Simulation summary

When Hg on Hf's site in monoclinic HfO2 (P21/c) (net spin 1 μB at charge -3 and 0 μB at charge -4, in a metastable form at charge -3) is calculated with DD-r2SCAN (remark: one charge is never the lowest (negative U); it has rearranged away from the named sites; the host also self-traps holes; such values missed their lab check), the E_em^vert (h⁺ capture, initial q = -4) is 2.98 eV and the vertical photoionization energy for hole emission from charge state -3 is 6.00 eV. We ran RPBE//rev-vdW-DF2 on the reaction AlH2(N(CH3)3)* → AlH2* + N(CH3)3* on Al-terminated γ-TiAl(110) and found that its forward activation barrier from the adsorbed reactant is 0.47 eV. When Sn incorporated on the Si sublattice in beta-silicon nitride (P63/m) (total spin moment of 0 μB in the 0 charge state and 1 μB in the -1 charge state) is calculated with DD-r2SCAN (remark: one charge is never the lowest (negative U); such values missed their lab check), the vertical electron photoionization energy of the defect in charge state -1 is 2.93 eV and the E_em^vert (h⁺ capture, initial q = -1) is 4.02 eV. When Au substituting for Si at the Σ5 (310)[001] symmetric tilt grain boundary in diamond-cubic Si (substituting on the most compressed Si site, charge 0, one solute atom per 0.94 nm²) is calculated with r²SCAN (remark: not checked against measurements), the E_seg relative to a substitutional site in bulk Si (negative if bound) is -0.09 eV.